HfPd (P4/nmm), (110) in-plane biaxial strain of +3% | HSE06 | calculated bandgap: 0.00 eV
IrNi6Cu5 (Immm) | TM (remark: doubtful: it includes the strain energy of another functional's geometry) | ΔE_f: 0.05 eV/atom